crystal  space group  case  theory  (ρλ)_ab [10⁻¹⁶ Ω m²]  bulk resistivity × MFP, c direction [10⁻¹⁶ Ω m²]
Zr2AlC  R-3m  on the lattice of Zr2GaC  PBEsol  13.25  44.52